First-principles data

Within DD-PBE0, a-InGaZnO (In:Ga:Zn = 10:1:1) with one O atom replaced by N (O site originally coordinated by Zn (1.97 Å), two In (2.13 and 2.21 Å) and Ga (2.15 Å)) (remark: a learned potential made the glass; not checked against measurements, and a related check on crystals missed; one site in one model) is found to have a reaction energy of filling the O vacancy (negative if favourable) (from ½N2, charge +2 when empty and -1 when filled, Fermi level at the conduction band minimum) of 1.26 eV.

the isolated neutral Os–Pt diatomic system (CM-frame energies, classical scattering off the repulsive wall of the lowest electronic state found) was studied in scalar-relativistic Hartree-Fock (remark: not checked against measurements), where its momentum-transfer cross section (at 100 eV) equals 5.40 Å², its momentum-transfer cross section (at 300 eV) equals 3.66 Å², its momentum-transfer cross section (at 1000 eV) equals 2.23 Å² and its momentum-transfer cross section (at 3000 eV) equals 1.32 Å².

Within rev-vdW-DF2, CH2CHC* dissociation to CHCHC* + H* on the Al3Sc(111) surface exposing both Al and Sc (remark: this method missed its lab check) is found to have an activation barrier from the adsorbed reactant of 0.55 eV.

Within PBEsol, the (102) TB in MnP-type NiSi (remark: not checked against measurements) is found to have a work of separation of 3.69 J/m².

Within r2SCAN+rVV10, a surface O atom (bonded to H and Ti; accepting an H bond from O, donating an H bond to O; 0.1 Å below the surface's top heavy atom; O-Ti 1.84 Å; one of 3 alike) of hydroxylated anatase TiO2(001), with 4.7 terminal OH per nm² (remark: the real surface's full reconstruction is left out) is found to have a bond length O-H of 0.97 Å, a hydrogen-bond length from H to its acceptor (donated to O) of 2.25 Å and a hydrogen-bond length from H to its acceptor (accepted from O) of 1.60 Å.

As on Y's site in rhombohedral YOF in R-3m was studied in r2SCAN with HSE06 band edges, where its highest stable charge equals 2 e and its lowest stable charge equals -2 e.

The etch step (*O)3Si(CH3) + HF(g) + H2O(g) → (*O)2SiF(CH3) + *OH + H2O(g) (HF breaking the Si-O back bond, with H2O as the proton's relay) on amorphous SiO2 with 4.1 Si-CH3 per nm² (at the Si that starts bonded to O at 1.61, O at 1.64, O at 1.66 and C at 1.84 Å, whose 1.66 Å bond breaks, 1.45 nm² cell) was studied in r2SCAN+rVV10 (remark: may include the release of crowding strain; one patch of a glass that a learned potential made; one site of one small amorphous model), where its computed gap of the thin slab with its surface states (after the step, with any gaseous product gone) equals 5.83 eV.

The sodium interstitial (Na_i) in zincblende AlAs (optimal growth conditions for doping, Na at -0.49 eV on a chemical-potential scale where the pure element is 0) was studied in r2SCAN with HSE06 band edges (remark: a lower state may be missing; not checked against measurements), where its formation energy with Fermi level at valence band top (charge +1) equals 0.21 eV and its formation energy with Fermi level in mid gap equals 1.25 eV.